Simulation summary

1. orthorhombic Gd5Lu3O12 (gadolinium lutetium oxide) [I212121]: DFT (r2SCAN) gap slope with pressure 7.2 meV/GPa, calculated gap slope with log volume -1.06 eV, calculated least direct gap slope with log volume -1.26 eV, log moment slope with log volume 0.02, hydrostatic bulk modulus 148 GPa
2. triclinic C32H30Mn2N2O10 [P-1]: r2SCAN+rVV10 mean spins with what they induce (Mn) 5 μB